We ran DFT-HSE06 on an oxygen divacancy in monoclinic gallium oxide (charge +1, spin 1/2, on the O site with 3 Ga at a mean 1.91 Å and the O site with 3 Ga at a mean 1.87 Å, about C1 symmetry, nucleus: Ga with 5 O at 1.91 to 2.04 Å, 3.34 Å from the atom with the most spin) (remark: this charge is never the stable one; the isotropic part lacks core polarization) and found that its isotropic ⁶⁹Ga hyperfine coupling a is 236 MHz and its axial ⁶⁹Ga hyperfine coupling b (A∥ = a + 2b) is 13.6 MHz.
When a K-for-Zr substitution in HZO (HfZrO4) (No. 4) (an ordered alloy) is calculated with DD-RSH-CAM (remark: this charge state isn't settled), the distance from the K atom to its nearest neighbour, O (charge +3) is 2.34 Å and the displacement of the K atom from the lattice site (charge +3) is 0.72 Å.
We ran HSE06 ΔSCF on r2SCAN+rVV10 geometries on an O atom (in C10H10O3Sc; bonded to C and O; accepting an H bond from O; one of 2 alike) of the adsorbed product of the step O-Sc(C5H5)2* + O3 → O-Sc(C5H5)(C5H5O3)* (earlier: ScCp3 binds at O-H and loses Cp as CpH) on α-cristobalite SiO2(101) with 4.9 single silanols per nm² (coverage 0.61 per nm²) (remark: not checked against measurements; the product may have lower forms; less sure, as electrons probably drifted into a level that the hole pulls down) and found that its core-level O 1s binding-energy shift (relative to O bonded to O in gaseous O3) is -2.82 eV.
When [Pt(NH2OH)(H2O)3]²⁺ + NH2OH ⇌ [Pt(NH2OH)2(H2O)2]²⁺ + H2O in water (ligand, in any protonation state: hydroxylamine) is calculated with PBE0-D3(BJ)/SMD//B3LYP-D4 with 12 explicit outer waters (remark: the same calculation in ωB97M-V/SMD missed its lab check; the method's mean absolute error on like measurements is 3.3 log units), the log10 of the binding constant at 25 °C is 9.9.
When the reaction Y-O + HCl → Y-Cl + H-O of one molecule with one Y-O bond in a-Y2O3 (at one 2.32 Å bond picked for a low transition state, with the attacked Y bonded to 6 O, and the leaving O to 3 Y at angles of 96° and 131° to the bond) is calculated with r2SCAN+rVV10 (remark: this method missed its lab check on reaction energies; a learned potential made the glass; other bonds change too; the search is unsure in glasses with a metal; the molecule falls apart with no barrier), the reaction energy (from the free gas and the empty glass, negative if favourable) is -1.37 eV.
We ran LDA on r2SCAN+rVV10 geometries on a freestanding (100)-oriented monoclinic HfO2 (P21/c) thin film with a thickness of 6 cation layers (with 1 × (3 O replaced by 2 N) on each face per 27 Å² cell) (remark: not checked against measurements) and found that its magnitude of the difference between its faces' vacuum levels is 0.00 eV.
When a Re-for-Zn substitution in Zn4SeS3 (No. 215) (an ordered alloy) is calculated with DFT-HSE06, the emission width at 300 K (electron capture at charge +2) is 0.30 eV.
When the aqueous cleavage of the Si-O bond of Si(OH)3-OSO2OH (a cluster model of SiO2 in sulfuric acid) by H3PO4 with H3O⁺ (3 further explicit waters, etchant at 1 mol/L, its parts already together, associative path) is calculated with ωB97M-V/SMD//B3LYP-D4 (remark: this method missed its lab check), the gas-phase electronic part of the Gibbs energy barrier at 25 °C is 13.9 kJ/mol, the continuum solvation part of the Gibbs energy barrier at 25 °C is 26.0 kJ/mol, the zero-point part of the Gibbs energy barrier at 25 °C is -1.5 kJ/mol, the thermal enthalpy part of the Gibbs energy barrier at 25 °C is -2.5 kJ/mol and the entropic (-TΔS) part of the Gibbs energy barrier at 25 °C is 5.4 kJ/mol.
When the band of the bend of NH bonded to three Al (the higher in wavenumber of 2 such; one mode per cell) at the reacting site after the step O-H* + HfCl4 → O-HfCl3* + HCl on (10-10) face of AlN whose topmost Al atoms each carry one OH and whose topmost N atoms each carry one H (0.9 nm² cell) is calculated with r2SCAN+rVV10 (remark: not checked against measurements; the product may have lower forms), the infrared intensity (per cell, field normal to the surface) is 0.0 km/mol.
When Hf(NH2)I3 adsorbed on Hf/N-terminated HfN(100) is calculated with rev-vdW-DF2, the N-H bond length within the adsorbate is 1.03 Å.
When an In atom (bonded to 5 O; 3.44 Å from the defect) at interstitial H (charge +1; as a hydroxyl; nearest metals Zn at 2.4 Å, Ga at 2.6 Å, Zn at 2.6 Å, Zn at 2.7 Å and In at 2.8 Å) in amorphous multicomponent oxide with In, Ga and Zn cations in a mole ratio of 5:1:6 is calculated with LAK on r2SCAN geometries (remark: such values missed their lab check, which had only other elements; a learned potential made the glass), the quadrupole coupling C_Q of ¹¹⁵In is 133 MHz.
We ran r2SCAN+rVV10 on Ca/Hf co-substituted AlN in the layered hexagonal phase, kept flat, with cation-site fractions of 8.33% and 8.33%, respectively (clamped to the wurtzite phase's (0001) plane at -3% biaxial strain, one quasi-random Al40Ca4Hf4N48 cell) and found that its effective coordination number of Al is 3.3, its mean bond length of Al is 1.788 Å, its effective coordination number of Ca is 4.0, its mean bond length of Ca is 2.154 Å, its effective coordination number of Hf is 4.0 and its mean bond length of Hf is 2.004 Å.
We ran harmonic transition-state theory on r2SCAN+rVV10//rev-vdW-DF2 on the reaction Ir(Cp)* → Ir(cyclo[CCHCHCHCH])* + H* on Ir(100) (remark: the same calculation in rev-vdW-DF2 missed its lab check on barriers; an adsorbate's ring lies on the surface, and has nearly left its metal) and found that its log10 of the backward rate constant in s⁻¹ (300 °C, per site at unit coverages) is 2.3.
We ran PBEsol ΔSCF on r2SCAN+rVV10 geometries on an F atom (in C5HF6O2, which has no bond to the surface; bonded to C; one of 6 alike) of reacted hexafluoroacetylacetone (enol) (split into C5HF6O2 (with no bond to the surface) and H (on O)) on GaN(0001) with 75% OH and 25% H2O on the top-layer Ga sites (coverage 0.95 per nm²) (remark: its lab check passed, but had no case like this; the slab has an unscreened polarization field; the surface is metastable, as it has a lower form; the slab's own field lowers the top's lines by roughly 0.2 eV against the substrate's; other products may be lower) and found that its core-level F 1s binding energy (from the vacuum level of the adsorbate-free surface, calibrated to one measured line) is 692.84 eV.
When a vacancy on the Al sublattice paired with a N-for-O substitution in theta-alumina (charge -3, spin 1/2, on the Al site with 4 O at a mean 1.77 Å and the O site with 3 Al at a mean 1.83 Å, about Cs symmetry, nucleus: Al with 4 O at 1.75 to 1.78 Å, 4.25 Å from the atom with the most spin) is calculated with r2SCAN on HSE06 geometries, the quadrupole coupling eQVzz/h of ²⁷Al is 4.91 MHz and the net spin on the atom (in its Voronoi cell) is 0.002 electrons.
When the step RhCl(CO)2* + Si* → Rh(CO)2* + SiCl* on Rh(211) with a preadsorbed Si coverage of 3.7 nm⁻² (1.07 nm² cell) is calculated with harmonic transition-state theory on r2SCAN+rVV10//rev-vdW-DF2 (remark: the same calculation in rev-vdW-DF2 missed its lab check on clean surfaces' barriers; a bond is so stretched that an adsorbate may be little more than its pieces; a ligand is bound by another atom than usual; an adsorbed state may be short-lived; it may split as it lands; the slab's lower magnetic state isn't used; may be too fast, as any rise to the separated fragments isn't counted), the log10 of the forward rate constant in s⁻¹ (200 °C, per site at unit coverages) is 2.7, the log10 of the forward rate constant in s⁻¹ (300 °C, per site at unit coverages) is 4.5 and the log10 of the forward rate constant in s⁻¹ (400 °C, per site at unit coverages) is 5.7.
We ran r2SCAN+rVV10 on the band of the antisymmetric C-H stretch of CH3 bonded to N (the 3rd highest in wavenumber of 3 such; 3 modes per cell) at the reacting site after the step N-H* + Hf(NMe2)4 → N-Hf(NMe2)3* + HNMe2 on amorphous Si3N4 surface carrying 4.3 × 10¹⁴ NH2/cm² and 4.3 × 10¹⁴ NH/cm² (1.2 nm² cell) (remark: such values missed their lab check in r2SCAN+rVV10; one small patch, and a learned potential made the glass; the product may have lower forms) and found that its harmonic wavenumber of the band's lowest mode is 2935 cm-1, its harmonic wavenumber of the band's highest mode is 2963 cm-1, its harmonic wavenumber (as seen by a field normal to the surface) is 2961 cm-1 and its harmonic wavenumber (as seen by a field parallel to the surface) is 2940 cm-1.
When the band of the skeletal bend at O bonded to Al, C and Ru (mixed with the rock of CH3 bonded to C; the higher in wavenumber of 2 such; one mode per cell) at the reacting site after the step AlMe2(OiPr) → AlMe(OiPr)* + Me* on clean Ru(0001) (1.0 nm² cell) is calculated with DFT-PBEsol (remark: such values missed their lab check in r2SCAN+rVV10; the product may have lower forms), the harmonic wavenumber is 528 cm-1.
When an In atom (with a share of the trapped electrons; neighbours O at 2.05, 2.20 and 2.29 Å; H at 1.79 Å; nearest metal In at 2.85 Å; 1.79 Å from the defect) at an O vacancy with one H 2.9 Å away (charge -1; as H on metal; the missing O was bonded to 3 In; the metals nearest to the vacant site are In at 1.9 Å, In at 1.9 Å, In at 2.0 Å, Zn at 2.9 Å and Ga at 3.5 Å) in a-InGaZnO4 model prepared by cooling at 3 K/ps is calculated with r2SCAN ΔSCF (remark: not checked against measurements; a learned potential made the glass; metals trap two of the electrons, and in HSE06 such forms are almost never as stable as charge +1; includes a lasting rearrangement of the glass; without the cell's charged background, about 0.2 eV higher per unit of positive charge), the core-level In 3d binding-energy shift (relative to its element's mean in the defect-free film) is -0.26 eV.
We ran r2SCAN with a full core hole on an O atom (neighbours Ga at 1.93 Å (which has 3 O), In at 2.06 Å (5 O), In at 2.08 Å (4 O); 2.99 Å from the defect) at an O vacancy (charge 0; the missing O was bonded to 1 In, 1 Ga and 1 Zn; nearest metals Ga at 1.7 Å, Zn at 1.8 Å, Zn at 2.6 Å, In at 2.9 Å and Ga at 3.7 Å) in amorphous In-Ga-Zn oxide (In:Ga:Zn = 2:1:2) (1 eV broadening, energy scale calibrated to ZnO's measured peak) (remark: such values missed their lab check; a learned potential made the glass) and found that its onset of the O K-edge absorption (where the cross-section reaches 0.25 Mb) is 531.15 eV, its centroid of the O K-edge absorption (over 528 to 548 eV) is 538.27 eV, its peak energy of the O K-edge absorption (1st of 2 peaks) is 534.7 eV and its peak energy of the O K-edge absorption (2nd of 2 peaks) is 539.0 eV.
When the Mn_Al substitution at the CSL Σ9 (221)[1-10] symmetric tilt boundary in NiAl (CsCl structure) (one solute atom per 0.74 nm²) is calculated with DFT-PBEsol (remark: not checked against measurements), the segregation energy from a substitutional site in bulk NiAl (negative if bound) (most stable site) is -0.12 eV.
When an O vacancy near the amorphous-Al2O3/bixbyite-In2O3(001) interface (4.0 Å into the amorphous Al2O3 from interface 1, at a site bonded to 3 Al, Fermi level at the VBM of bixbyite In2O3, against O2 molecules) is calculated with HISS (remark: one site in one model; includes a wider rearrangement of the stack; not converged with the cell's size; a lower structure may be missing; not checked against measurements), the formation energy (charge +2) is -2.48 eV.
We ran DFT-r2SCAN on an In atom (bonded to 5 O; 2.85 Å from the defect) at an O vacancy with one H 2.6 Å away (charge -1; as H on metal; the missing O was bonded to 3 In; the metals nearest to the vacant site are In at 1.6 Å, In at 2.2 Å, In at 2.5 Å, In at 2.8 Å and Ga at 3.0 Å) in amorphous In-Ga-O with In:Ga = 3:1 (remark: not checked against measurements; a learned potential made the glass; it may ionize in a larger cell; metals trap two of the electrons, and in HSE06 such forms are almost never as stable as charge +1; without the cell's charged background, about 0.2 eV higher per unit of positive charge; with the core hole its sign may differ) and found that its initial-state In 1s binding-energy shift (relative to its element's mean in the defect-free film) is 0.17 eV and its initial-state In 1s binding-energy shift (relative to the same atom without the defect) is 0.25 eV.
We ran RPBE on r2SCAN geometries on vacancy-mediated migration of Na in ruthenium monosilicide (RuSi) (No. 221) (on Si's site, paired with a vacancy of Si, rich limits set by the pure elements or spontaneous vacancies, ignoring other compounds) (remark: the same calculation in r2SCAN missed its lab check; may not be converged with the cell's size; diffusion in real samples may be far faster) and found that its activation energy of diffusion with equilibrium vacancies (Ru-rich) is 2.36 eV and its activation energy of diffusion with equilibrium vacancies (Si-rich) is 2.83 eV.
When B(i) migration in trimolybdenum silicide (Mo3Si) (No. 223) (at the highest saddle for diffusion in three dimensions, B next to 1 Si and 4 Mo) is calculated with DFT-r2SCAN (remark: rough, from a coarse k-mesh), the relaxation volume is 10.6 Å³.
When K on Ti's site in rutile TiO2 (P42/mnm) is calculated with DFT-HSE06 (remark: the host's gap is unsure), the transition level below conduction band (+1/-1) is 2.77 eV.
We ran HSE06 ΔSCF on r2SCAN geometries on an In atom (neighbours O at 1.99, 2.05 and 2.19 Å; H at 1.76 Å; nearest metal In at 3.21 Å; 1.76 Å from the defect) at an O vacancy holding one H (charge +1; as H on metal; the missing O was bonded to 3 In and 1 Ga; nearest metals In at 2.5 Å, In at 2.5 Å, In at 2.7 Å, Ga at 2.7 Å and In at 3.0 Å) in amorphous In-Ga-O with In:Ga = 1:1 (remark: not checked against measurements; a learned potential made the glass; includes a lasting rearrangement of the glass; without the cell's charged background, about 0.2 eV higher per unit of positive charge) and found that its core-level In 3d binding-energy shift (relative to its element's mean in the defect-free film) is 0.40 eV.
We ran ωB97X-D3(BJ) on the gas-phase protolysis Pt(CH3O)(CH3)2Cp + CH3OH → Pt(CH3O)2(CH3)Cp + CH4 and found that its activation entropy at 298 K and 1 bar (from separated reactants, singlet path) is -166.1 J/(mol K) and its zero-point contribution to the activation enthalpy (from separated reactants, singlet path) is -8.8 kJ/mol.
When Zr-doped GaN (P63mc, 1.39% of Ga sites substituted, 6.1×10²⁰ cm⁻³) (periodic array of neutral dopants, at the undoped r2SCAN lattice, no spin-orbit coupling) is calculated with TASK on r2SCAN geometries (remark: the same calculation in HSE06 missed its lab check), the Fermi level above the valence band edge is 3.939 eV, the rise of the absorption edge is 1.083 eV, the optical effective mass of the electrons is 0.370 m_e and the unscreened plasma energy is 1.51 eV.
We ran r2SCAN with half a core hole on an O atom (neighbours Zn at 1.92 Å (which has 4 O), Ga at 2.07 Å (5 O), Zn at 2.24 Å (5 O), In at 2.30 Å (5 O), In at 2.34 Å (5 O); 2.88 Å from the defect) at an O vacancy (charge +2; the missing O was bonded to 3 In and 1 Zn; nearest metals In at 2.3 Å, In at 2.3 Å, In at 2.4 Å, Zn at 2.8 Å and Zn at 3.3 Å) in amorphous multicomponent oxide with In, Ga and Zn cations in a mole ratio of 2:1:3 (1 eV broadening, energy scale calibrated to ZnO's measured peak) (remark: such values missed their lab check; a learned potential made the glass) and found that its onset of the O K-edge absorption (where the cross-section reaches 0.25 Mb) is 531.41 eV, its centroid of the O K-edge absorption (over 528 to 548 eV) is 538.71 eV, its peak energy of the O K-edge absorption (1st of 4 peaks) is 533.2 eV, its peak energy of the O K-edge absorption (2nd of 4 peaks) is 535.0 eV, its peak energy of the O K-edge absorption (3rd of 4 peaks) is 539.7 eV and its peak energy of the O K-edge absorption (4th of 4 peaks) is 546.8 eV.
We ran DFT-HSE06 on gallium on the hafnium site near the interface of a-HfO2 on a-InGa3Zn2O8 (1.5 Å into the amorphous HfO2 from interface 2, at a site bonded to 6 O) (remark: one site in one model) and found that its net spin moment (charge state +1) is 0.00 μB, its length of the Ga atom's shortest bond, to O (charge state +1) is 1.913 Å and its intrinsic atomic orbital (IAO) charge of the Ga atom (charge state +1) is 1.04 e.
We ran RPBE + harmonic transition-state theory on rescaled rev-vdW-DF2 geometries and vibrations on outward migration of carbon at W(100) (1.2 C atoms/nm², from its most stable site up to 2.15 Å deep to that on the surface) (remark: the same calculation in rev-vdW-DF2 missed its lab check) and found that its log10 of the rate constant in s⁻¹ (200 °C) is 6.7, its log10 of the rate constant in s⁻¹ (300 °C) is 7.8 and its log10 of the rate constant in s⁻¹ (400 °C) is 8.6.